DFT results

crystal, space group, system, method, remark, result
Ti₃Mo₃Al₂C₄, P-3m1, at 4 GPa, AM05, "doubtful: the average over energy may be far from the value at the Fermi level itself, and can even change the other way", N(E) within ~0.4 eV of EF 0.441 states/eV per atom
Ba₃HfTi₂O₉, Pmm2, +2.4% biaxial strain in the (100) plane, GGA-PBE, doubtful, conduction-band effective mass 0.88 mₑ
TiTaCoAl₅, P4/mmm, -, DFT-LDA, -, lowest optical-branch frequency at the BZ center (negative for an imaginary mode) 54.39 cm^-1
MgZnSn2O6, R3, -, GGA-PBE, -, mass per unit volume 6.034 g/cc; nearest-neighbor distance averaged over all atoms 2.047 Å; a-axis lattice constant 5.326 Å; cell parameter along the c axis 14.22 Å; mean distance d_avg of the 6 nearest atoms from the Sn site 2.107 Å
NbAl₂, P6₂22, -, GGA-PBEsol, -, N(E) within ~0.2 eV of EF 0.800 states/eV per atom
α-WB, I41/amd, -, GGA-PBEsol, -, N(E) within ~0.2 eV of EF 0.300 states/eV per atom
Ta3Ti2C5, C2/m, -0.75% uniaxial strain along [010], GGA-PBEsol, -, N(E) within ~0.2 eV of EF 0.299 states/eV per atom; energy relative to the unstrained structure 1.470 meV per atom; uniaxial normal stress (compression negative) -5.333 GPa
rock-salt HfN, Fm-3m, -, GGA-PBEsol, -, N(E) within ~0.2 eV of EF 0.302 states/eV per atom; Fermi velocity averaged over the Fermi surface 10.94 10⁵ m/s
MgCdGeSiO₆, R3, -1.5% biaxial strain in the (0001) plane, r²SCAN, -, calculated VBM–CBM gap 4.04 eV
aluminum tantalate, Cmc2₁, "+3% uniaxial strain along [001], other dimensions held", GGA-PBE, -, energy relative to the unstrained structure 4.549 meV per atom; uniaxial normal stress (compression negative) 3.864 GPa
MgIn2GeO6, P-6m2, at 2 GPa, DFT-LDA, -, mean atomic volume 11.4 A^3/atom
Sn₄PtTe₁₀, P-3m1, at 2 GPa, DFT-LDA, -, N(E) within ~0.4 eV of EF 0.538 states/eV per atom
ordered Sn₀.₄Ge₀.₆S, C2/m, -, PET-OMat-S (machine-learned potential), -, mean atomic volume 22.2 A^3/atom
AlBN2, P3m1, at 4 GPa, GGA-PBEsol, -, mean atomic volume 8.1 A^3/atom
Al₃AsSb₂, Imm2, -, GGA-PBE, doubtful, conduction-band effective mass 0.10 mₑ
wolframite-type nickel tungstate, -, +1.5% uniaxial strain along [001], r²SCAN, -, net magnetic moment μ 0.33 μB per atom